Simulation summary

Task: estimate the Hartree-Fock result for HfSe (I4$_{1}$md, No. 109).
Answer: V/N 20.8 Å³/atom

Task: estimate the DFT-HSE06 result for Ca$_{3}$SeC$_{3}$ (P$\bar{6}$m2, No. 187).
Answer: length of lattice vector a 4.084 Å, length of lattice vector c 9.245 Å, theoretical density 2.925 g/cm^3, average nearest-neighbour interatomic distance 2.127 Å, smallest first-neighbour distance of carbon 1.326 Å and distance from C to its farthest first-shell neighbor 1.326 Å